Simulation summary

Formula, Space group, Case, Theory, Electron affinity [eV], measured
GeSiO4, C2221, "(110) surface, 15.0 Å film", WC, 4.35, -
InGaAlAs3, P3m1, "(11-20) surface, 6.1 Å film", HSE06@PBE, 4.60, -
(110) rutile hafnium oxide surface, -, 13.8 Å thick layer, r2SCAN+rVV10, 3.45, HfO2 (phase not stated): electron affinity = 2.5 eV
zinc-blende CdTe, F-43m, "(110) surface, 4.7 Å film", PBE+D3(BJ), 3.45, CdTe (F-43m): electron affinity = 4.28 eV (p-type)
Ba2CdAs2, Cmc21, "(100) surface, 9.1 Å film", PBEsol, 2.93, -
(010) PbSnS2 surface, Amm2, 6.1 Å thick layer, PBEsol, 4.08, -
B-Ta2O5, C2/c, "(001) surface, 8.1 Å film", HSEsol, 5.07, Ta2O5 (phase not stated): electron affinity = 3.3 eV
(001) hexagonal lanthanum oxide surface, P-3m1, 6.0 Å thick layer, HSE06, 1.34, La2O3 (P-3m1): electron affinity = 1.9 eV
AlPN2, C2/m, "sheet, 2 layers", rev-vdW-DF2, 4.44, -
(10-11) ilmenite potassium metaantimonate surface, -, 9.1 Å thick layer, PBEsol, 2.22, -
open-framework silicon (Si24), Cmcm, "(001)-oriented surface, H-passivated thin film, t = 6.4 Å", PBEsol, 3.88, -
HfSnO4, -, "(010) film, about 7 Å thick ({100} on the underlying tetragonal axes)", optB88-vdW, 5.85, -